First-principles data

| compound | space group | theory | result |
|---|---|---|---|
| OsBa2LiO6 | Fm-3m | r²SCAN | elongation of the equilibrium shape 1; flatness of the equilibrium shape 1; share of the equilibrium shape on its main form of face 57 %; mean surface energy of the equilibrium shape 0.666 J/m²; formation energy of a 5 nm particle -2.182 eV per atom; sphericity of the equilibrium shape 0.91 |
| SnMgNa2S4 | I-4 | r²SCAN+rVV10 | elongation of the equilibrium shape 1; flatness of the equilibrium shape 1.04; share of the equilibrium shape on {001} 3 % |